- MgGa2SnN4 in I-42m, tetragonal: HSE06 with spin-orbit coupling where it matters, at 300 K electron density-of-states effective mass (HSE06) 0.19 m_0
- Pb6SiO8 in F-43m, cubic: HSE06 with spin-orbit coupling where it matters, at 300 K electron density-of-states effective mass (HSE06) 1.31 m_0
- BiMg2O4 in Fd-3m, cubic: HSE06 with spin-orbit coupling where it matters, at 300 K (remark: without spin-orbit coupling) electron density-of-states effective mass (HSE06) 0.71 m_0
- BaZnO2 in P3121, trigonal: HSE06 with spin-orbit coupling where it matters, at 300 K electron density-of-states effective mass (HSE06) 0.39 m_0